Computed values

Task: estimate the PBEsol ΔSCF on r²SCAN+rVV10 geometries result for a surface Zn atom (bonded to 3 O, and to O of the adsorbate; 1.4 Å below the adsorbate-free surface's top heavy atom) beside the adsorbed product of the step OH* + EtOH → OEt* + H2O on hydroxylated wurtzite ZnO(0001) (5.6 bridging OH/nm²) (adsorbate coverage of 0.92 per nm²) (remark: the slab has an unscreened polarization field; the slab's own field lowers the top's lines by roughly 0.2 eV against the substrate's; the product may have lower forms).
Answer: ΔBE(Zn 2p3/2) vs. the substrate peak 0.22 eV